Computed values

MoSi2 in I4/mmm, no. 139, C11b structure, uniaxial compression along [110], all other stress components relaxed | r²SCAN (remark: past the first instability in r2SCAN) | ΔV/V0 at a compressive strain of 16% -8.4 % | ΔV/V0 at a compressive strain of 18% -7.6 % | ΔV/V0 at a compressive strain of 19% -6.9 % | ΔV/V0 at a compressive strain of 20% -5.4 %
W in Im-3m, no. 229, constant hydrostatic P = −2 GPa, tension ∥ [100], other σij relaxed, σ and ε referenced to the state under P alone | r²SCAN | volumetric strain at a tensile strain of 1% 0.5 % | volumetric strain at a tensile strain of 2.5% 1.2 % | volumetric strain at a tensile strain of 5% 2.3 % | volumetric strain at a tensile strain of 7.5% 3.3 % | volumetric strain at a tensile strain of 10% 4.2 % | volumetric strain at a tensile strain of 12.5% 4.7 %
MoS2 in P6_3/mmc, no. 194, 2H polytype, [2-1-10] uniaxial tension, all other stress components zero | r2SCAN+rVV10 | volumetric strain at a tensile strain of 1% 0.6 % | volumetric strain at a tensile strain of 2.5% 1.4 % | volumetric strain at a tensile strain of 5% 2.7 % | volumetric strain at a tensile strain of 7.5% 3.9 % | volumetric strain at a tensile strain of 10% 4.9 % | volumetric strain at a tensile strain of 12.5% 5.7 %
HfO2 in P21/c, baddeleyite structure, axes a < b < c, β = 100°, in shear on (011) along [-100], other stresses relaxed | r²SCAN | relative volume change at 17.5% shear strain 1.6 %
SiC in P6_3mc, no. 186, 4H polytype, pure shear stress on the (11-22) plane in the [-1-123] direction | r²SCAN | relative volume change at 21% shear strain -0.5 % | relative volume change at 24.5% shear strain -0.7 % | relative volume change at 28% shear strain -1.1 % | relative volume change at 31.5% shear strain -1.6 % | relative volume change at 33.2% shear strain -2.0 % | relative volume change at 34.1% shear strain -2.1 %
RuSi in Pm-3m, no. 221, stretched along [111], otherwise unconstrained | r²SCAN (remark: past the first instability in r2SCAN) | volumetric strain at a tensile strain of 25% 10.0 % | volumetric strain at a tensile strain of 27.5% 10.9 % | volumetric strain at a tensile strain of 30% 11.9 % | volumetric strain at a tensile strain of 32.5% 12.8 %
HfN in Fm-3m, in shear on (001) along [110], other stresses relaxed | r²SCAN | relative volume change at 21% shear strain 0.5 % | relative volume change at 24.5% shear strain 0.9 % | relative volume change at 28% shear strain 1.6 % | relative volume change at 31.5% shear strain 2.8 %
GaN in P6_3mc, no. 186, ordered In-for-Ga substitution (1 per 6 Ga sites), wurtzite phase, neutral Ga5InN6 cell with P31m symmetry, under uniaxial tensile stress in the [0001] direction | r²SCAN | volumetric strain at a tensile strain of 1% 0.6 % | volumetric strain at a tensile strain of 2.5% 1.5 % | volumetric strain at a tensile strain of 5% 3.2 % | volumetric strain at a tensile strain of 7.5% 5.0 % | volumetric strain at a tensile strain of 10% 6.9 % | volumetric strain at a tensile strain of 12.5% 9.2 %
RuAl in Pm-3m, under a constant hydrostatic tension of 2 GPa, in tension along [100], other stresses relaxed, stress and strain counted from the hydrostatic state | r²SCAN | volumetric strain at a tensile strain of 15% 6.1 % | volumetric strain at a tensile strain of 16.4% 6.6 % | volumetric strain at a tensile strain of 17.5% 6.8 % | volumetric strain at a tensile strain of 18.1% 6.8 % | volumetric strain at a tensile strain of 18.8% 6.7 % | volumetric strain at a tensile strain of 20% 6.7 %
GaAs in F-43m, ordered alloy with Sb on 1 of 4 As sites, neutral Ga4As3Sb cell of symmetry P-43m, in tension along [111], other stresses relaxed | r²SCAN | volumetric strain at a tensile strain of 15% 11.8 % | volumetric strain at a tensile strain of 16.2% 13.1 % | volumetric strain at a tensile strain of 17.5% 14.4 %
SiO2 in P3121, α-quartz structure, in compression along [2-1-10], other stresses relaxed | r²SCAN | ΔV/V0 at a compressive strain of 0.8% -0.6 % | ΔV/V0 at a compressive strain of 2% -1.5 % | ΔV/V0 at a compressive strain of 4% -2.9 % | ΔV/V0 at a compressive strain of 6% -4.4 % | ΔV/V0 at a compressive strain of 8% -6.0 % | ΔV/V0 at a compressive strain of 10% -7.5 %
TiSi2 in Fddd, no. 70, structure type C54, axis convention c > a > b, tensile axis [011], other σij = 0 | r²SCAN | volumetric strain at a tensile strain of 1% 0.6 % | volumetric strain at a tensile strain of 2.5% 1.6 % | volumetric strain at a tensile strain of 5% 3.2 % | volumetric strain at a tensile strain of 7.5% 4.7 % | volumetric strain at a tensile strain of 10% 6.4 %
AlN in P6_3mc, no. 186, ordered As-for-N substitution (1 per 8 N sites), wurtzite phase, neutral Al8N7As cell with P3m1 symmetry, under uniaxial tensile stress in the [0001] direction | r²SCAN | volumetric strain at a tensile strain of 11.2% 7.9 % | volumetric strain at a tensile strain of 11.9% 8.5 %
Ga2O3 in C2/m, β-gallia-type structure, axes b < c < a, β = 104°, in tension along [10-1], other stresses relaxed | r²SCAN | volumetric strain at a tensile strain of 1% 0.4 % | volumetric strain at a tensile strain of 2.5% 1.2 % | volumetric strain at a tensile strain of 5% 2.4 % | volumetric strain at a tensile strain of 7.5% 3.7 % | volumetric strain at a tensile strain of 8.8% 4.4 %
Si in Fd-3m, no. 227, ordered Be-for-Si substitution (1 per 16 Si sites), cell formula Si15Be, SG F-43m, charge 0, tensile axis [111], other σij = 0 | r²SCAN | volumetric strain at a tensile strain of 1% 0.5 % | volumetric strain at a tensile strain of 2.5% 1.2 % | volumetric strain at a tensile strain of 5% 2.3 % | volumetric strain at a tensile strain of 7.5% 3.7 % | volumetric strain at a tensile strain of 10% 5.3 % | volumetric strain at a tensile strain of 12.5% 7.1 %
Si3N4 in P6_3/m, no. 176, beta-Si3N4 structure type, [10-10] compression test, cell otherwise relaxed | r²SCAN | ΔV/V0 at a compressive strain of 0.8% -0.4 % | ΔV/V0 at a compressive strain of 2% -0.9 % | ΔV/V0 at a compressive strain of 4% -1.9 % | ΔV/V0 at a compressive strain of 6% -2.8 % | ΔV/V0 at a compressive strain of 8% -3.8 % | ΔV/V0 at a compressive strain of 10% -4.8 %
C in P63/mmc, graphitic structure, in shear on (0001) along [1-100], other stresses relaxed | r2SCAN+rVV10 | relative volume change at 1.4% shear strain 0.0 % | relative volume change at 3.5% shear strain 0.1 % | relative volume change at 5.2% shear strain 0.1 % | relative volume change at 6.1% shear strain 0.2 % | relative volume change at 6.6% shear strain 0.2 %
Al in Fm-3m, in shear on (111) along [-1-12], other stresses relaxed | r²SCAN (remark: past the first instability in r2SCAN) | relative volume change at 17.5% shear strain 2.6 % | relative volume change at 21% shear strain 3.6 % | relative volume change at 22.6% shear strain 4.1 % | relative volume change at 24.5% shear strain 4.8 % | relative volume change at 28% shear strain 6.0 %
InP in F-43m, no. 216, fully relaxed (110)[1-10] shear deformation | r²SCAN | relative volume change at 42% shear strain -6.8 % | relative volume change at 45.5% shear strain -8.1 % | relative volume change at 49% shear strain -9.5 % | relative volume change at 52.5% shear strain -10.8 % | relative volume change at 56% shear strain -12.1 %
PtAl2 in Fm-3m, no. 225, C1 (fluorite) structure, fully relaxed tensile deformation in the [110] direction | r²SCAN | volumetric strain at a tensile strain of 1% 0.3 % | volumetric strain at a tensile strain of 2.5% 0.9 % | volumetric strain at a tensile strain of 5% 1.9 % | volumetric strain at a tensile strain of 7.5% 3.2 % | volumetric strain at a tensile strain of 10% 4.6 % | volumetric strain at a tensile strain of 12.5% 6.1 %
TiN in Fm-3m, in tension along [111], other stresses relaxed | r²SCAN | volumetric strain at a tensile strain of 15% 9.0 %
Ta in Im-3m, under a constant hydrostatic tension of 2 GPa, in shear on (112) along [-1-11], other stresses relaxed, stress and strain counted from the hydrostatic state | r²SCAN | relative volume change at 1.4% shear strain 0.0 % | relative volume change at 3.5% shear strain 0.0 % | relative volume change at 7% shear strain 0.1 % | relative volume change at 10.5% shear strain 0.3 % | relative volume change at 14% shear strain 0.6 %
Ru in P6_3/mmc, no. 194, stretched along [10-10], otherwise unconstrained | r²SCAN | volumetric strain at a tensile strain of 1% 0.5 % | volumetric strain at a tensile strain of 2.5% 1.4 % | volumetric strain at a tensile strain of 5% 2.8 % | volumetric strain at a tensile strain of 7.5% 4.2 % | volumetric strain at a tensile strain of 10% 5.6 % | volumetric strain at a tensile strain of 12.5% 7.0 %
BaTiO3 in P4mm, tetragonal perovskite structure, in shear on (010) along [100], other stresses relaxed | r²SCAN (remark: in r2SCAN the structure is unstable, or nearly so, even before it's strained) | relative volume change at 21% shear strain 2.7 % | relative volume change at 22.8% shear strain 4.7 %